{"formula": "monoclinic CoTaO4", "sg": "P2/c", "xc": "r2SCAN+U", "elastic constant (C11) [GPa]": 325, "elastic constant (C12) [GPa]": 195, "elastic constant (C13) [GPa]": 180, "elastic constant (C22) [GPa]": 374, "elastic constant (C23) [GPa]": 145, "elastic constant (C33) [GPa]": 441}
{"formula": "hexagonal Rh2SbTe2", "sg": "P63/mmc", "xc": "r2SCAN+rVV10", "elastic constant (C11) [GPa]": 141, "elastic constant (C12) [GPa]": 91.1, "elastic constant (C13) [GPa]": 39.2, "elastic constant (C33) [GPa]": 86.0, "elastic constant (C44) [GPa]": 37.8}
{"formula": "monoclinic LaSi5", "sg": "C2/m", "xc": "r²SCAN", "elastic constant (C44) [GPa]": 50.0, "elastic constant (C55) [GPa]": 49.4, "elastic constant (C66) [GPa]": 43.1, "elastic constant (C15) [GPa]": -22.7, "elastic constant (C25) [GPa]": 5.6, "elastic constant (C35) [GPa]": -6.2}
{"formula": "orthorhombic TiCuZnSn", "sg": "Pmmm", "xc": "r²SCAN", "elastic constant (C11) [GPa]": 197, "elastic constant (C12) [GPa]": 89.6, "elastic constant (C13) [GPa]": 75.5, "elastic constant (C22) [GPa]": 204, "elastic constant (C23) [GPa]": 76.2, "elastic constant (C33) [GPa]": 177}
{"formula": "rhombohedral WMoF6", "sg": "R-3", "xc": "r2SCAN+U", "elastic constant (C11) [GPa]": 40.8, "elastic constant (C12) [GPa]": 6.7, "elastic constant (C13) [GPa]": 27.8, "elastic constant (C33) [GPa]": 56.5, "elastic constant (C44) [GPa]": 35.9, "elastic constant (C14) [GPa]": -17.8}
{"formula": "Ca2IrGa6", "sg": "C2/m", "xc": "r²SCAN", "elastic constant (C44) [GPa]": 61.3, "elastic constant (C55) [GPa]": 44.6, "elastic constant (C66) [GPa]": 46.6, "elastic constant (C15) [GPa]": -4.0, "elastic constant (C25) [GPa]": 10.2, "elastic constant (C35) [GPa]": 7.8}
{"formula": "orthorhombic Ca3SiP4", "sg": "Pnma", "xc": "r²SCAN", "elastic constant (C11) [GPa]": 99.2, "elastic constant (C12) [GPa]": 41.5, "elastic constant (C13) [GPa]": 19.2, "elastic constant (C22) [GPa]": 114, "elastic constant (C23) [GPa]": 33.7, "elastic constant (C33) [GPa]": 93.2}
{"formula": "tetragonal Ti4Rh5Pt4", "sg": "I4/m", "xc": "r²SCAN", "elastic constant (C16) [GPa]": -9.4}